We ran HSE06-D3(BJ)//r²SCAN+rVV10 on a neutral Se atom on P's site in H-covered InP(001)-2×2 (one H on each dimer, 1.39 nm² cell) (remark: r2SCAN+rVV10 missed its lab check; the dopant has lost some of that site's bonds) and found that its segregation energy from the ninth atomic layer to the top atomic layer (a threefold site next to one anion) (negative if favourable) is -0.70 eV.